formula & space group & functional & result \\
\hline
ScLaSr$_2$O$_5$ & C2, No. 5 & DFT-r2SCAN & magnetic moment per atom 0.00 μB/atom \\
Sc$_2$S$_5$ & C2/c, No. 15 & r²SCAN+rVV10 & magnetic moment per atom 0.00 μB/atom \\
BiCu$_5$Y$_2$ & Imm2, No. 44 & DFT-r2SCAN & heat of formation -0.21 eV atom⁻¹ \\
Mn$_4$N$_3$ & P4/mmm, No. 123 & DFT-r2SCAN & mass density 6.12 g/cc; E$_{compound}$ − E$_{competing}$ phases 17 meV per atom; crystal binding energy relative to isolated atoms 4.47 eV atom⁻¹; N(E$_F$) 0.32 per eV per atom \\